r²SCAN predicts that CsScIr5Ge2 (P4/mmm, No. 123) has a mean atomic volume of 20 Å^3/atom.
r²SCAN predicts that Nb2MoB2 (P4/mbm, No. 127) has a mean atomic volume of 12 Å^3/atom.
r²SCAN+rVV10 predicts that ScHf3P2S4 (R-3m, No. 166) has a mean atomic volume of 21 Å^3/atom.
r²SCAN predicts that Tm2RuAl (P4/mmm, No. 123) has a mean atomic volume of 20 Å^3/atom.
r²SCAN gives BaZnSiO4 (P6_3, No. 173) a mean atomic volume of 15 Å^3/atom.
r²SCAN gives LiCuBeAl2S5 (P21) a mean atomic volume of 18 Å^3/atom.
r²SCAN+rVV10 gives InGaN2 (Pmc2_1, No. 26) a mean atomic volume of 13 Å^3/atom.
PBE0 predicts that Li10SrLa4Al4SiO20 (Cm, No. 8) has a mean atomic volume of 11 Å^3/atom.
r²SCAN gives ScCo7Ga16 (I4/mmm) a mean atomic volume of 16 Å^3/atom.
r²SCAN gives NiFe2AsTe2 (Cmcm, No. 63) a mean atomic volume of 20 Å^3/atom.
r²SCAN gives Pr6Dy9H4O15F11 (Amm2, No. 38) a mean atomic volume of 13 Å^3/atom.
r²SCAN gives Zr5OsTe3 (C2/m, No. 12) a mean atomic volume of 24 Å^3/atom.
r²SCAN gives V3ReC3 (I-43m, No. 217) a mean atomic volume of 10 Å^3/atom.
r²SCAN predicts that ZrBeSi (P6_3/mmc, No. 194) has a mean atomic volume of 15 Å^3/atom.
HSE gives Sc2Zr5O13 (R3, No. 146) a mean atomic volume of 11 Å^3/atom.
r²SCAN+rVV10 gives Sr3CaBi12 (Pm, No. 6) a mean atomic volume of 34 Å^3/atom.